First-principles data

TiN (100), bare, reaction Ru(EtCp)(NC4H4) → Ru(EtCp)* + NC4H4* (Ru(EtCp)(NC4H4) = (ethylcyclopentadienyl)(pyrrolyl)ruthenium) at a full inhibitor layer of acetic acid (bound by AcOH → C2H3O2* + ½ H2; 5.6 per nm²), 1.78 nm² cell by rev-vdW-DF2//r2SCAN+rVV10 (remark: not checked against measurements; a surface atom is drawn up, over an unknown barrier; from a constrained structure, not a true saddle; its electronic state is in doubt; the inhibitors move aside, over an unknown barrier) => apparent barrier (transition state vs. separated reactants) 5.66 eV, activation barrier relative to the adsorbed state 6.12 eV, shift of the transition-state energy by the inhibitor, inhibited less uninhibited surface, each at its best site 5.94 eV
clean (0001) facet of Ru, triisobutylaluminium adsorbed on a full inhibitor layer of butanethiol (bound by BuSH → C4H9S* + ½ H2; 5.7 per nm²), 1.57 nm² cell by transition-state theory on optB88-vdW//r2SCAN+rVV10 (remark: not checked against measurements; with estimated vibrations) => log10 of the molecular desorption rate constant in s⁻¹ at 150 °C 9.1, log10 of the molecular desorption rate constant in s⁻¹ at 250 °C 11.1, log10 of the molecular desorption rate constant in s⁻¹ at 350 °C 12.4
clean (110) facet of W, reaction AlEt3 → AlEt2* + Et* (AlEt3 = triethylaluminium) at a full inhibitor layer of aniline (bound by aniline → C6H6N* + ½ H2; 2.7 per nm²), 1.48 nm² cell by r2SCAN+rVV10 (remark: not checked against measurements; an unconfirmed saddle) => apparent barrier (transition state vs. separated reactants) 0.91 eV, activation barrier relative to the adsorbed state 2.33 eV, shift of the transition-state energy by the inhibitor, inhibited less uninhibited surface, each at its best site 3.63 eV
amorphous HfO$_2$ with 6.7×10¹⁴ OH/cm², reaction O-H* + Hf(NMe2)4 → O-Hf(NMe2)3* + HNMe2 (Hf(NMe2)4 = tetrakis(dimethylamido)hafnium) at a full inhibitor layer of FC6H4NH2 (bound by FC6H4NH2 + OH* → C6H5NF* + H2O; 3.3 per nm²), less one molecule per cell,, 1.19 nm² cell by optB88-vdW//r2SCAN+rVV10 (remark: not checked against measurements; one patch of a glass that a learned potential made) => apparent barrier (transition state vs. separated reactants) -0.70 eV, activation barrier relative to the adsorbed state 0.72 eV, shift of the transition-state energy by the inhibitor, inhibited less uninhibited surface, each at its best site 1.32 eV, final-state energy with products adsorbed, relative to reactants at infinite separation -1.69 eV, reaction energy from the separated reactants to the separated products -1.43 eV
amorphous SiO$_2$ with 4.1×10¹⁴ OH/cm², reaction O-H* + Ta(NtBu)(NMe2)3 → O-Ta(NHtBu)(NMe2)3* (Ta(NtBu)(NMe2)3 = (tert-butylimido)tris(dimethylamido)tantalum) at a full inhibitor layer of (dimethylamino)trimethylsilane (bound by SiMe3(NMe2) + H* → SiC3H9* + C2H7N; 2.8 per nm²), less one molecule per cell,, 1.45 nm² cell, gas at 10 Pa by transition-state theory on rev-vdW-DF2//r2SCAN+rVV10 (remark: not checked against measurements; one patch of a glass that a learned potential made; the product can fall back, so it assumes a further step that takes 1 s; the slab has a lower form; with estimated vibrations) => common logarithm of the net per-site reaction rate in s⁻¹ at 150 °C, competition from other reactions ignored -7.2, common logarithm of the net per-site reaction rate in s⁻¹ at 250 °C, competition from other reactions ignored -9.1, common logarithm of the net per-site reaction rate in s⁻¹ at 350 °C, competition from other reactions ignored -10.4